Computed values

Within optB88-vdW//rev-vdW-DF2, CH2CH2OH adsorbed on Ru(0001) precovered with 5.9 CH3 per nm² (1.02 nm² cell) (remark: the same calculation in rev-vdW-DF2 missed its lab check on clean surfaces) is found to have a ΔE<sub>form</sub> with CH<sub>4</sub>, H<sub>2</sub>O and H<sub>2</sub> gases as the energy reference of 1.36 eV and a ΔΔE_ads vs. clean surface (positive = weaker binding) of 0.14 eV.